First-principles data

* [MoO3(C6H5O3)(OH)]²⁻ dianion in the aqueous phase, distorted octahedral, singlet, ligand bound by 1 carbonyl O and 1 phenolic O; ligand, in any protonation state: maltolate: B3LYP-D4/C-PCM with no outer waters bond distance between Mo and the ligand's phenolic O 2.211 Å, r(Mo–O), ligand carbonyl 2.408 Å, shortest Mo=O bond length 1.751 Å, longest bond from Mo to an oxo ligand 1.770 Å, length of the Mo–O(H) bond 2.094 Å